{"compound": "tetragonal RhSn2", "space_group": "I4/mcm, #140", "system": "under biaxial strain of +2% in the (110) plane", "method": "DFT (PBEsol)", "density of states within about 0.2 eV of the Fermi level [states/eV per atom]": 0.415, "energy relative to the unstrained cell [meV/atom]": 9.746, "mean in-plane stress, positive in tension [GPa]": 4.152}